Within HSE06+D3, a two-dimensional structure of BiSF [P3m1] (1-layer slab) is found to have a calculated band gap Eg of 2.82 eV.
A neutral vacancy on the nitrogen sublattice (V(N)) (site 2 of 4) in InGa5N4As2 [Cm] (36-atom supercell) was studied in mBEEF, where its electronic DOS in a window of about ±0.4 eV centered on the Fermi energy equals 0.115 states/eV per atom.
Within r2SCAN, Cs2AsF5(100) [I4mm] (d_slab = 13.2 Å) is found to have a specific surface energy of 0.18 J m⁻².
A neutral indium-on-arsenic antisite (In(As)) (site 4 of 5) in In6As5Sb [C2] (36-atom supercell) was studied in r2SCAN (remark: doubtful: the moment doesn't fit the electron count, so bands are partly filled on this k-mesh), where its total spin magnetic moment of the cell equals 0.506 μ_B and its maximum local spin moment equals 0.077 μ_B.